Computed values

Task: estimate the r2SCAN with a full core hole result for an O atom (neighbours Ga at 1.74 Å (which has 3 O), Zn at 1.95 Å (4 O), Zn at 2.00 Å (4 O); 3.03 Å from the defect) at an O vacancy (charge +2; the missing O was bonded to 1 In, 1 Ga and 1 Zn; nearest metals Zn at 2.2 Å, Ga at 2.5 Å, In at 2.7 Å, Ga at 3.2 Å and In at 3.4 Å) in amorphous InGaZnO4 generated with a cooling rate of 3 K/ps (1 eV broadening applied, energy calibrant: measured ZnO peak) (remark: not checked against measurements; a learned potential made the glass).
Answer: peak cross-section of the O K-edge absorption (1st of 4 peaks) 0.83 Mb, peak cross-section of the O K-edge absorption (2nd of 4 peaks) 0.82 Mb, peak cross-section of the O K-edge absorption (3rd of 4 peaks) 0.84 Mb and peak cross-section of the O K-edge absorption (4th of 4 peaks) 0.56 Mb